[r2SCAN+SOC] Zn5Pd4Hf (101) surface in No. 123, film thickness 9.1 Å (remark: doubtful: it includes the strain energy of another functional's geometry): surface energy = 1.69 J/m²
[LDA] Mo2SSe2Te, V_Se⁰ defect (site 1 of 2) in a sheet, 36-atom supercell, referenced to the pure elements (remark: doubtful: it includes the strain energy of another functional's geometry): formation enthalpy = 3.16 eV
[HSE] Ba4BO7 in No. 1, dopant pair: middle: calculated largest gap near EF = 3.094 eV, calculated HOMO-LUMO gap = 0.654 eV
[r2SCAN+SOC] Y5BSe4 in No. 87: mean density of states in a window of roughly ±0.4 eV centred on EF = 0.320 states/eV per atom
[GGA-PBEsol] Cd5SSe2Te2 (010) surface in No. 8, film thickness 4.4 Å: surface energy = 0.26 J/m²
[HSE] ScHfN in P3m1, neutral Sc vacancy, 27-atom cell, from the pure elements (remark: doubtful: it includes the strain energy of another functional's geometry): formation enthalpy = 3.45 eV
[r²SCAN] Na2HSI in No. 11, V_Na⁰ defect (7-fold site), supercell size: 40 atoms: average outward movement of the atoms coordinating the defect site = -0.028 Å, maximum atomic displacement in the host lattice = 0.547 Å
[HSE] NbTiPb2O6 in No. 123: calculated VBM–CBM gap = 0.00 eV
[r2SCAN+rVV10] Ge2BiGaTe5 in R3m: mean density of states in a window of roughly ±0.4 eV centred on EF = 0.312 states/eV per atom
[HISS] Cu4Au2Pt in No. 139, Al_Pt defect, 1 out of 4: mean density of states in a window of roughly ±0.4 eV centred on EF = 0.221 states/eV per atom
[WC] NaMnCl3 (sodium manganese trichloride) in No. 148: magnetic moment per atom = 1.00 Bohr magnetons per atom
[PET-OMat-S (machine-learned potential)] TaN (tantalum nitride) in No. 189, (10-10) facet, film thickness 12.0 Å: surface energy = 2.12 J/m²
[r²SCAN] Al3RhRu2 (10-10) surface in No. 164, film thickness 14.6 Å: surface energy = 2.84 J/m²
[LDA] Ir5TiSc4 (110) surface in No. 123, film thickness 8.7 Å: workfunction = 4.00 eV
[r2SCAN+D3(BJ)] 2H-WS2 in P63/mmc, Zn substituting for W, 1 in 8: a-axis lattice constant = 3.208 Å, unit-cell parameter c = 12.27 Å, average nearest-neighbor distance at the 6-coordinate dopant site = 2.456 Å, atomic volume change ΔΩ/Ω0 = 1.451 %
[BEEF-vdW] Al3Mn4Ti2 in No. 164, V_Ti⁰ defect, supercell size: 36 atoms: mean density of states in a window of roughly ±0.4 eV centred on EF = 0.737 states/eV per atom, spin polarisation near the Fermi level = -33.75 %, total spin magnetic moment of the cell = 15.39 Bohr magnetons, largest on-site spin moment = 2.320 Bohr magnetons